Formula & Case & Theory & Remark & Result \\
\hline
O vacancy with added 2 F near the interface of SiO2 on Si0.75Ge0.25(001) strained to Si & 0.3 Å deep in Si₀.₇₅Ge₀.₂₅, measured from interface 1 & HSE06 hybrid DFT & one site in one model; includes a wider rearrangement of the stack; not checked against measurements & binding energy (positive if bound) relative to 2 free F atoms (charge 0 before and after) 9.72 eV; binding energy (positive if bound) relative to 2 free F atoms (Fermi level at the VBM of Si0.75Ge0.25) 9.72 eV; binding energy (positive if bound) relative to 2 free F atoms (Fermi level at mid-gap of Si0.75Ge0.25) 9.72 eV; binding energy (positive if bound) relative to 2 free F atoms (Fermi level at the CBM of Si0.75Ge0.25) 9.72 eV \\
V_O–2F complex near the Al₂O₃/4H-SiC(0001) interface & a-Al₂O₃, 0.8 Å from interface 1 with the Si-terminated (0001) face of 4H-SiC & r2SCAN meta-GGA & one site in one model; includes a wider rearrangement of the stack; not checked against measurements & binding energy (positive if bound) relative to 2 free F atoms (charge 0 before and after) 11.29 eV; binding energy (positive if bound) relative to 2 free F atoms (Fermi level at mid-gap of 4H-SiC) 11.29 eV; binding energy (positive if bound) relative to 2 free F atoms (Fermi level at the CBM of 4H-SiC) 11.29 eV \\
an O vacancy with added 2 F near the interface of amorphous SiO2 on monolayer MoS2 & 1.8 Å into the amorphous SiO2 from interface 1 & HSE06+D3(BJ) & one site in one model; includes a wider rearrangement of the stack; not checked against measurements & binding energy (positive if bound) relative to 2 free F atoms (Fermi level at the VBM of monolayer MoS2) 10.74 eV \\